Computed values

compound  functional  result
a single H adatom on bare RuO2(110)  rev-vdW-DF2  shortest distance to an O atom at the most stable adsorption site 0.97 angstrom; adsorption height at the most stable site, measured from the clean surface's topmost atom 0.98 angstrom; Bader partial charge at the energetically preferred site 0.55 e; abs(μ_spin) on the adatom (Hirshfeld, lowest site) 0.00 μB
single Ge atom adsorbed on clean MgO(100)  r2SCAN+rVV10  shortest distance to an O atom at the most stable adsorption site 2.00 angstrom; adsorption height at the most stable site, measured from the clean surface's topmost atom 2.08 angstrom; Bader partial charge at the energetically preferred site -0.15 e; abs(μ_spin) on the adatom (Hirshfeld, lowest site) 1.38 μB
adsorbed Pb monomer on clean α-Al2O3(0001)  r2SCAN+rVV10  minimum adatom–O distance at the TS of the lowest-barrier hop 2.52 angstrom; elevation above the unadsorbed surface's outermost atom at the activated state of the easiest hop 2.09 angstrom; Bader charge at the saddle point of the lowest-barrier hop 0.18 e; magnitude of the adatom's Hirshfeld magnetic moment (spin only) at the easiest hop's transition state 0.00 μB